First-principles data

formula & symmetry & case & theory & remark & result & observed \\
\hline
a-In–Ga–Zn–O with cation ratio In:Ga:Zn = 2:1:2 & - & O atom (bonded to 2 In and 1 Zn; to 3 In and 1 Zn without the defect; 3.86 Å from the defect) at an O vacancy holding one H (charge +1; as H on metal; the missing O was bonded to 1 In, 1 Ga and 2 Zn; nearest metals Zn at 2.0 Å, Zn at 2.0 Å, Ga at 2.2 Å, In at 2.9 Å and Zn at 3.1 Å) & LAK on r²SCAN geometries & such values missed their lab check; a learned potential made the glass; includes a lasting rearrangement of the glass & ¹⁷O quadrupolar coupling constant C_Q 4.43 MHz & - \\
wurtzite InN & P63mc & Ta on In's site & DD-RSH-CAM & a further charge may be stable; this method missed its lab check & maximum stable charge state 2 e; q$_{min}$ (lowest stable charge state) 0.00 e & - \\
bare α-Al2O3(0001) & - & C atom (bonded to 3 H and C; one of 4 alike) of intact adsorbed Si(OEt)4, coverage 0.73 per nm² & PBEsol ΔSCF on r²SCAN+rVV10 geometries & its lab check passed, but had no case like this & C 1s binding energy (referenced to the vacuum level of the adsorbate-free surface, calibrated to one measured line) 291.08 eV & - \\
Mo & Im$\bar{3}$m, No. 229 & free-standing (100) slab, 3 nm thick,, number of atomic layers N = 19 & PBEsol on rescaled r²SCAN geometries & - & DOS at E$_{F}$ 0.601 states/(eV atom) & - \\
H-covered Si(110) & - & neutral S atom on Si's site, 1.25 nm² cell & HSE06-D3(BJ)//r²SCAN+rVV10 & r2SCAN+rVV10 missed its lab check; its electronic state is in doubt & segregation energy from the sixth atomic layer to the top atomic layer, with that site's H gone to the gas as ½ H2 (negative if favourable) -1.34 eV & - \\
borophosphosilicate glass (BPSG) with 3 B and 2 P atoms per 14 Si atoms (Si$_{28}$B$_{6}$P$_{4}$O$_{75}$ cell) & - & one H2O molecule, at rest in the lowest-energy site of one cell, centered 1.93 Å from the nearest atom of the pristine glass, shortest contact H–O 1.36 Å & r²SCAN+rVV10 & the glass is a bond-switching model & molecular Bader charge -0.03 e; longest molecular bond length 1.046 Å; maximum displacement magnitude among the glass matrix atoms 0.31 Å; strain energy of the glass network 1.36 eV & - \\
amorphous SiOCN with 11% H (modelled as Si40O40N18C10H14) & - & one NO molecule, at one cell's lowest site, centred 3 Å from the nearest atom of the undisturbed glass, closest contact O to H 2.45 Å & r²SCAN on r²SCAN+rVV10 geometries & not checked against measurements; the glass is a bond-switching model; the search can miss sites where the gas takes an electron or reacts & dissolution energy (referenced to the free gas, negative if favorable) -0.15 eV & - \\
substitutional Ti at the Al site of the Σ5 (310)[001] symmetric tilt grain boundary in CsCl-type NiAl & - & on the Al site under the strongest compression, 1 solute/0.78 nm² & r²SCAN & not checked against measurements & ΔE$_{seg}$ from a substitutional site in bulk NiAl (negative = attractive) -0.16 eV & - \\
bare Si(001)-2×1 in a supercell containing four dimers & - & reaction SiHCl3(g) → SiHCl2* + Cl* (dissociative adsorption; the two halves go to the two atoms of one dimer) at whichever two nearby dimer atoms give the lowest path (bare Si and bare Si), lateral cell area of 1.18 nm² & HSE06-D3(BJ)//r²SCAN+rVV10 & not checked against measurements & E$_{ads}$ before reaction (negative = bound) -0.54 eV; energy change on going from the separated reactants to the product -2.66 eV & - \\
polar orthorhombic (Pca21) Hf$_{0.5}$Zr$_{0.5}$O$_{2}$ with Ca on 3.12% of the cation sites and compensating vacancies on 1.56% of the O sites & - & Zr$_{16}$Hf$_{15}$CaO$_{63}$ SQS (one configuration), (001) film strained biaxially by -2%, collective polarization reversal, anions crossing the cation planes, Pbcm-mediated & r²SCAN+rVV10 & not checked against measurements & polarization switching barrier 133.2 meV per formula unit; energy offset of the reversed-polarization state from the starting state, without dopant migration 0.9 meV per formula unit; ferroelectric polarization P$_{s}$ along c, half of the total reversal 2P_s 64.9 μC/cm² & - \\
Ca–Ba pair (neutral atoms, isolated) & - & lowest-energy state found, with respect to the isolated atoms & scalar-relativistic PBE0 & not checked against measurements & interaction potential at an internuclear distance of 0.25 Å 11259.4 eV; interaction potential at an internuclear distance of 0.3 Å 7249.0 eV; interaction potential at an internuclear distance of 0.35 Å 4895.6 eV; interaction potential at an internuclear distance of 0.4 Å 3451.7 eV; interaction potential at an internuclear distance of 0.45 Å 2519.9 eV; interaction potential at an internuclear distance of 0.5 Å 1874.1 eV & - \\
Al(C$_{2}$H$_{5}$)$_{2}$(acetylacetonate) adsorbed on Al/Rh-terminated RhAl(110) & - & acac: acetylacetonate & rev-vdW-DF2 & - & intra-adsorbate C–H bond length 1.15 Å; maximum Al-O bond length within the adsorbate 1.87 Å; maximum C-O bond length within the adsorbate 1.46 Å & - \\
gas-phase reaction HCl + cyclo[OSiH2OSiH2OSiH2] → HOSiH2OSiH2OSiH2Cl & - & second reactant: a molecular model of a siloxane ring of three Si; surface modeled: silica & CCSD(T)//ωB97X-D3(BJ) & not checked against measurements; part of the path wasn't followed, so the barrier may be higher & enthalpy barrier at 298 K with respect to the free reactants on the singlet potential energy surface 89.5 kJ mol⁻¹ & - \\
gas-phase dissociative electron attachment e⁻ + TiCp(NH2)2 → TiCp(NH2)⁻ + NH2 & - & - & PBE0-D3(BJ)//ωB97X-D3(BJ) & not checked against measurements; a ground state's spin is unsure & thermodynamic energy threshold E$_{thr}$ at 0 K 3.78 eV & - \\
gas-phase reaction TaCl4(Me-amd) → TaCl4 + Me-amd & - & Me-amd: N,N'-dimethylacetamidinato & CCSD(T)//PBE0-D3(BJ) & not checked against measurements; the program warned about an electronic state & bond dissociation enthalpy at 298 K 411.7 kJ mol⁻¹ & - \\
slab model of the monoclinic HfO$_{2}$ ($\bar{1}$11) surface (P21/c, free-standing, 6 cation layers) & - & no surface passivation, Ba incorporated on Hf sites of the uppermost cation layer, 1 per 44 Å² cell along with 1 oxygen vacancy & r²SCAN+rVV10 & not checked against measurements & ⟨ECoN⟩ of Ba 4.9; mean Ba bond distance 2.577 Å; average Bader charge of Ba 1.61 e; d$_{min}$(Ba–V_O) 1.75 Å; mean change of the bond vectors well away from the dopants 0.01 Å & - \\
*H$_{2}$O → *OH + *H on the Ni/Si-terminated NiSi(111) facet & - & - & RPBE//rev-vdW-DF2 & - & E$_{a}$ from the adsorbed reactant 0.34 eV; transition-state energy relative to the gas-phase reactant 0.13 eV & - \\
polar orthorhombic (Pca21) HfO$_{2}$ with Ca on 3.12% of the cation sites and compensating vacancies on 1.56% of the O sites & - & biaxially strained (+3%) (001) film, one Hf$_{31}$CaO$_{63}$ special quasi-random supercell, monodomain state, direction 1 the long axis and direction 3 the polar axis, with P measured from fluorite & r²SCAN+rVV10 & not checked against measurements & piezoelectric charge constant d$_{33}$,f of a clamped film, perpendicular to the film plane -8.37 pm/V & - \\
body-centered cubic V & - & - & r²SCAN & not checked against measurements; the phonons aren't converged & electron-phonon interaction constant lambda 1.88; λ$_{tr}$ 1.78; ω$_{log}$ 14.5 meV & electron–phonon coupling constant 0.6 (bcc) \\
elementary step Al(CH$_{2}$CHCH$_{2}$)(CH$_{3}$)$_{2}$* → Al(CH$_{3}$)$_{2}$* + CH$_{2}$CHCH$_{2}$* on CoAl(110) with mixed Al/Co termination & - & - & optB88-vdW//rev-vdW-DF2 & this method puts whole depositions too far uphill; a bond is so stretched that an adsorbate may be little more than its pieces & energy of reaction with all species adsorbed separately 0.00 eV & - \\
alpha-quartz O$_{2}$Si & - & Bi-for-Si substitution (BiSi), net spin moment: 1 μB for charge 0, 0 μB for charge -1 & r²SCAN & such energies were too low in their lab check & E$_{em}$^vert (e⁻ capture, initial q = 0) 2.92 eV; E$_{abs}$ for electron photoemission to the conduction band from q = -1 (vertical) 5.38 eV; vertical luminescence energy for valence-band hole capture, initial defect charge -1 1.23 eV; vertical hole photoionization energy of the defect in charge state 0 3.69 eV & - \\
K–Hg pair (neutral atoms, isolated) & - & lowest-energy state found, with respect to the isolated atoms & scalar-relativistic PBE0 & not checked against measurements & interaction potential at an internuclear distance of 1.3 Å 51.87 eV; interaction potential at an internuclear distance of 1.4 Å 36.03 eV; interaction potential at an internuclear distance of 1.5 Å 25.38 eV; interaction potential at an internuclear distance of 1.6 Å 18.14 eV; interaction potential at an internuclear distance of 1.8 Å 9.669 eV; interaction potential at an internuclear distance of 2 Å 5.398 eV & - \\
the reaction Ru(cyclo[CH2CHCHCHCHCH])(C6H6)* → Ru(C6H6)* + cyclo[CH2CHCHCHCHCH]* on Ru(0001) & - & - & harmonic transition-state theory on rev-vdW-DF2 & this method missed its lab check on barriers; the barrier may be far too high, as the path may not begin at the reactant's lowest pose & log10(k$_{f}$/s⁻¹) at 200 °C 3.5; log10(k$_{f}$/s⁻¹) at 300 °C 5.4; log10(k$_{f}$/s⁻¹) at 400 °C 6.8; base-10 logarithm of the per-site reverse rate constant in s⁻¹ at 300 °C and unit coverages 0.6 & - \\
clean GaN(10$\bar{1}$0) slab & - & O atom (bonded to H and C, and to Ga of the surface; donating an H bond to N) of intact adsorbed EtOH, surface coverage 1.01 nm⁻² & PBEsol ΔSCF on r²SCAN+rVV10 geometries & its lab check passed, but had no case like this; at best metastable, as a reacted form is lower & O 1s binding energy (referenced to the vacuum level of the adsorbate-free surface, calibrated to one measured line) 537.44 eV & - \\